Computed values

Crystal & Symmetry & System & Theory & Result \\
\hline
ZnInAsTe & R3m, No. 160 & - & HSE06 & theoretical Eg 0.91 eV \\
MnSn(BO3)2 & R-3 & (0001) surface & r2SCAN+U & surface energy per unit area 1.06 J/m2 \\
Sr5Rh2 & C2/c, No. 15 & - & r²SCAN & current spin polarisation (positive for majority spin) 0.00 %; minimum plasma energy ħω_p over all directions 1.68 eV; highest Drude plasma frequency along any direction 2.26 eV; ρλ product 41.4 10⁻¹⁶ Ω m²; best-axis ρλ product 34.4 10⁻¹⁶ Ω m²; resistivity times electron mean free path along the axis where the product is largest 61.6 10⁻¹⁶ Ω m² \\
YMg2In3 & Pmmm & - & r²SCAN & volume per atom 23.8 Å^3/atom \\